DFT results

Q: What does r2SCAN+D3(BJ)-ATM+SOC give for WMg3N3 (space group Cmcm)?
A: The V/N is 11.4 Å³ per atom.

Q: What does MACE-MPA-0 (machine-learned potential) give for a (11-20)-oriented Sn2CaTe3 surface (space group P-3m1) (film thickness 4.5 Å)?
A: The surface energy per unit area is 0.19 J m⁻².

Task: estimate the PBEsol result for W substituting for Zr in ZrGeO4 (space group I41/a) (1 in 4) (remark: doubtful: the run may have ended in a false, metastable or unconverged electronic or spin state).
Answer: total magnetic moment per cell 2 Bohr magnetons and largest on-site spin moment 1.109 Bohr magnetons

Q: What does vdW-DF-cx give for a (11-20)-oriented CuNiF6 surface (space group R-3) (film thickness 7.3 Å) (remark: doubtful: it includes the strain energy of another functional's geometry)?
A: The surface energy per unit area is 0.86 J m⁻².

Task: estimate the HSE06 result for a neutral vacancy on the Se sublattice (3-fold site) in a sheet of Al2Mg2S2Se3 (36-atom cell, chemical potentials of the pure elements) (remark: doubtful: it includes the strain energy of another functional's geometry).
Answer: formation energy 4.29 eV

Q: What does SCAN+rVV10 give for a neutral vacancy on the Mg sublattice in ordered Ba0.5Sr0.5Mg2 (space group F-43m) (periodic cell with 24 atoms)?
A: The DOS within ~0.4 eV of EF is 0.797 states/eV per atom.

Task: estimate the DSH result for a neutral Br interstitial in NaCs2AsBr6 (space group Fm-3m) (periodic cell with 30 atoms).
Answer: computed energy gap between occupied and unoccupied states 2.958 eV, total magnetic moment per cell 1 Bohr magnetons and largest on-site spin moment 0.516 Bohr magnetons

Task: estimate the r²SCAN result for Ca2SF2 (space group I4/mmm).
Answer: bulk modulus K 71 GPa

Q: What does MGGAC give for a (110)-oriented HfSc2Mg surface (space group P4/mmm) (film thickness 6.8 Å)?
A: The computed band gap is 0.00 eV.

Q: What does PET-OMAD-S (machine-learned potential) give for Cu2Nb (space group I4/mmm)?
A: The V/N is 13.5 Å³ per atom.

Q: What does HSE03 give for a (0001)-oriented CuAg8 surface (space group P-31m) (film thickness 6.9 Å) (remark: doubtful)?
A: The vacuum work function is 4.39 eV.

Q: What does r²SCAN give for a (100)-oriented ordered Ge0.8Si0.2 surface (space group C2/m) (hydrogen-terminated film, 17.2 Å thick)?
A: The valence band maximum below the vacuum level is 4.55 eV.

Q: What does HSEsol give for SnVWMoS8 (space group Cm)?
A: The DOS within ~0.4 eV of EF is 0.137 states/eV per atom, the spin polarisation in the vicinity of the Fermi level is 36.37 % and the largest on-site spin moment is 1.268 Bohr magnetons.

Q: What does r2SCAN+rVV10 give for FeTl2LiF6 (space group Fm-3m)?
A: The largest on-site spin moment is 4.168 Bohr magnetons.

Q: What does PBEsol give for a (010)-oriented Hg3S2Se surface (space group Cc) (film thickness 19.0 Å)?
A: The surface energy per unit area is 0.22 J m⁻².

Task: estimate the r²SCAN result for a (100)-oriented AlTaY surface (space group P4/nmm) (film thickness 6.1 Å).
Answer: surface energy per unit area 1.80 J m⁻²